Relaxed structures from a DFT study of a Si dangling bond (backed by three O) near the interface of SiO2 on Si(001) (model 3)

They can include metastable forms and reference structures, such as a clean host or a free molecule. Learned potentials proposed many of the starting structures, and made any amorphous part.

A reaction's end (H8O70Si133), relaxed in HSE06:
211
Lattice="10.8886 0 0 0 10.8886 0 0.5359 0.1607 30.0152" pbc="T T T"
O 2.818 8.187 0.18
O 8.319 2.706 0.276
Si 1.659 7.102 0.63
Si 1.292 1.262 0.719
Si 4.408 4.135 0.655
Si 3.936 9.308 0.652
Si 7.247 1.567 0.797
Si 7.461 7.379 0.815
Si 9.136 9.112 0.792
Si 9.438 3.772 0.852
Si 2.825 5.422 1.877
Si 2.828 0.023 1.992
Si 8.333 5.515 1.999
Si 0.094 8.21 1.992
Si 5.579 8.208 1.972
Si 5.675 2.78 2.072
Si 8.291 10.853 2.133
Si 0.052 2.604 2.179
Si 4.227 1.387 3.34
Si 1.492 4.08 3.33
Si 4.224 6.766 3.29
Si 6.986 4.163 3.42
Si 9.722 6.791 3.398
Si 1.459 9.564 3.371
Si 6.837 9.566 3.435
Si 9.636 1.271 3.538
Si 2.858 2.738 4.704
Si 0.17 5.429 4.748
Si 5.562 5.47 4.74
Si 2.855 8.153 4.657
Si 8.282 8.167 4.704
Si 5.529 0.046 4.781
Si 8.296 2.74 4.775
Si 0.147 10.848 4.832
Si 1.507 1.377 6.103
Si 6.918 1.393 6.121
Si 4.212 4.094 6.086
Si 9.685 4.077 6.11
Si 1.524 6.811 6.078
Si 6.933 6.824 6.095
Si 4.175 9.52 6.077
Si 9.632 9.495 6.121
Si 8.302 5.443 7.435
Si 0.133 8.142 7.441
Si 5.562 8.187 7.444
Si 2.84 10.885 7.45
Si 0.142 2.716 7.472
Si 5.566 2.749 7.461
Si 2.866 5.456 7.456
Si 8.288 10.898 7.458
Si 4.203 1.373 8.787
Si 9.654 1.36 8.832
Si 1.509 4.081 8.81
Si 6.947 4.095 8.813
Si 4.222 6.82 8.826
Si 9.67 6.784 8.797
Si 1.472 9.522 8.802
Si 6.913 9.55 8.812
Si 8.289 8.152 10.116
Si 2.874 2.727 10.166
Si 8.29 2.73 10.19
Si 11.028 5.425 10.155
Si 5.598 5.455 10.171
Si 2.84 8.184 10.173
Si 5.548 10.931 10.154
Si 11.017 10.874 10.175
Si 1.519 1.352 11.508
Si 6.878 1.397 11.543
Si 4.247 4.088 11.53
Si 9.677 4.088 11.538
Si 1.501 6.771 11.515
Si 6.963 6.814 11.525
Si 9.624 9.492 11.486
Si 4.189 9.588 11.515
Si 11.061 2.707 12.845
Si 10.958 8.087 12.824
Si 5.579 8.221 12.802
Si 8.216 10.838 12.799
Si 2.91 5.449 12.882
Si 8.322 5.453 12.908
Si 2.851 10.923 12.938
Si 5.563 2.774 12.977
Si 9.605 1.31 14.049
Si 1.433 9.435 14.117
Si 1.562 4.052 14.211
Si 4.282 6.891 14.19
Si 6.886 9.52 14.241
Si 6.969 4.16 14.328
Si 9.658 6.789 14.32
Si 4.201 1.409 14.368
Si 10.88 10.748 15.371
Si 8.385 2.675 15.502
Si 2.818 8.174 15.506
Si 11.103 5.387 15.568
Si 5.764 5.759 15.635
Si 8.249 8.185 15.632
Si 3.038 2.969 15.742
Si 5.584 10.901 15.656
O 1.053 0.868 16.106
Si 10.112 3.643 16.757
Si 4.212 4.628 16.841
Si 7.272 1.153 16.893
Si 1.789 6.559 16.869
Si 4.008 9.632 16.871
Si 9.395 9.75 16.882
Si 0.819 2.003 17.234
O 2.332 2.6 17.23
Si 6.903 7.126 17.249
O 3.01 5.606 17.4
O 8.347 10.907 17.405
H 3.099 10.565 17.591
O 5.021 4.012 18.112
H 9.694 4.037 18.114
O 6.759 2.009 18.183
O 1.063 7.203 18.175
O 9.991 8.99 18.207
Si 5.368 8.532 18.373
O 11.2 1.229 18.56
Si 6.313 3.409 18.853
O 7.554 4.46 18.896
O 9.554 6.445 18.942
Si 10.616 7.678 18.933
Si 7.982 6.023 19.124
O 5.99 9.8 19.233
O 4.743 7.521 19.515
Si 10.921 1.22 20.146
O 5.84 3.111 20.35
O 11.053 8.123 20.424
O 9.333 1.15 20.507
O 4.683 0.771 20.748
O 0.662 2.58 20.709
O 7.722 6.317 20.715
Si 5.661 10.378 20.714
O 0.706 10.757 20.749
O 3.257 2.924 20.993
Si 4.553 7.656 21.122
Si 4.726 2.325 21.2
O 1.611 4.933 21.399
Si 10.944 9.416 21.388
O 7.048 10.851 21.366
O 3.034 7.247 21.486
O 4.915 9.188 21.532
Si 8.604 0.218 21.625
Si 1.797 3.318 21.574
O 9.364 9.682 21.636
O 5.517 6.671 21.95
Si 7.009 6.102 22.16
Si 2.328 6.053 22.316
O 6.983 4.544 22.615
O 5.229 2.514 22.727
O 0.788 9.135 22.792
O 8.756 0.92 23.061
O 1.568 2.801 23.081
O 3.472 5.249 23.127
O 1.309 6.658 23.402
O 7.689 6.937 23.369
Si 6.212 3.485 23.576
H 1.993 3.231 23.827
Si 0.64 8.019 23.949
O 9.988 7.727 24.232
O 7.22 2.545 24.412
Si 8.107 1.196 24.503
H 4.629 1.23 24.572
O 5.337 4.326 24.647
Si 3.932 5.109 24.657
Si 8.562 7.198 24.706
O 7.21 10.793 24.945
H 3.339 10.736 25.207
H 4.647 1.234 25.316
O 2.754 4.218 25.332
O 4.09 6.562 25.326
O 1.326 8.508 25.305
O 9.331 1.451 25.521
O 8.725 5.806 25.532
O 7.933 8.346 25.672
O 5.426 8.843 25.749
Si 6.884 9.552 25.943
O 2.66 10.738 25.88
O 0.756 2.72 26.182
Si 4.539 7.653 26.433
Si 2.062 9.361 26.459
Si 2.041 3.58 26.635
Si 10.165 2.233 26.652
O 9.348 3.599 27.008
Si 8.972 5.181 27.007
O 3.224 8.371 27.042
O 3.127 2.648 27.37
O 5.314 4.149 27.446
O 6.918 10.185 27.44
O 5.393 6.832 27.549
O 1.636 4.795 27.61
O 1.012 9.828 27.59
O 10.186 6.017 27.708
O 5.372 1.451 27.791
O 7.608 5.377 27.844
O 10.369 1.159 27.857
Si 4.574 2.831 28.049
Si 6.027 5.451 28.119
Si 6.151 0.226 28.523
Si 0.577 5.525 28.579
Si 11.008 10.737 28.582
O 9.88 9.77 29.237
O 1.371 6.716 29.326
O 5.109 10.181 29.335
H 7.722 7.301 29.396
O 7.214 0.916 29.516
O 4.412 3.139 29.629
O 10.904 4.448 29.634
O 5.77 5.369 29.724
H 2.385 2.37 29.769
O 0.984 0.325 29.858
